Simulation summary

Mn$_5$V$_4$O$_{12}$ (C2/c, #15)
functional: r2SCAN+U
formation energy: -2.29 eV per atom

NiIr$_3$Sb$_8$ (P2/m, #10), Mössbauer hyperfine parameters of 121Sb
functional: r2SCAN meta-GGA
site-averaged isomer shift δ$_{IS}$ (rel. to InSb): -0.05 mm/s

KPa$_2$S$_3$ (P6$_3$/mmc, #194)
functional: r2SCAN meta-GGA
volume per atom: 24.0 Å³ per atom

Ca$_2$Cu$_4$In$_3$ (Cmce, #64)
functional: r2SCAN meta-GGA
Re(ε) at 633 nm: -14
imaginary part of the dielectric function at 633 nm: 13

Rb$_3$NaMn$_2$O$_8$ (P-3m1, #164)
functional: r2SCAN+U
nearest-neighbour Mn–O distance: 1.62 Å
nearest-neighbour Na–O distance: 2.40 Å
nearest-neighbour Rb–O distance: 2.77 Å

TaVPd$_4$ (C2/m, #12)
functional: r2SCAN meta-GGA
electronic density of states at the Fermi level N(E$_F$): 0.44 per eV per atom

CaZnSi$_3$O$_8$ (P-1, #2)
functional: r2SCAN meta-GGA
electric field gradient V$_{zz}$ at Ca: 4.10 ×10²¹ V/m²
(V$_{xx}$ − V$_{yy}$)/V$_{zz}$ at the Ca site: 0.81
size of the Ca NMR quadrupolar coupling C$_Q$: 4.04 MHz
Ca NQR frequency ν$_{NQR}$ (highest line): 0.805 MHz
electric field gradient V$_{zz}$ at Zn: 5.42 ×10²¹ V/m²
(V$_{xx}$ − V$_{yy}$)/V$_{zz}$ at the Zn site: 0.86

Ta$_3$SeBr$_4$Cl$_3$ (P3m1, #156)
functional: r2SCAN+rVV10
n-type DOS effective mass: 5.1 m₀
conduction-band effective DOS at 300 K: 2.9e+20 per cm³
energy offset of the second conduction band from the first: 0.96 eV
hole effective mass: 8.0 m₀
m$_{dh}$*: 11 m₀
valence band effective density of states N$_v$ at 300 K: 8.6e+20 per cm³